Simulation summary

Compound  Case  Theory  net spin magnetic moment per cell [Bohr magnetons]  Maximum atom-resolved spin moment [Bohr magnetons]
β-germanium(IV) nitride  neutral N$_\text{i}$ center, simulation box of 28 atoms  PBE  1  0.466